DFT results

compound	space group	functional	compression modulus [GPa]
CaPtSi	P213	r²SCAN	92
molybdenum dihydride (MoH2)	Fm-3m	r²SCAN	220
Cs2KYI6	Fm-3m	r2SCAN+rVV10	14